When CN adsorbed on Ir(111) precovered with 7.8 CH per nm² (1.03 nm² cell) is calculated with rev-vdW-DF2, the d_min(C–Ir), adsorbate C to surface Ir is 1.97 Å and the C-N bond length of the adsorbed species is 1.17 Å.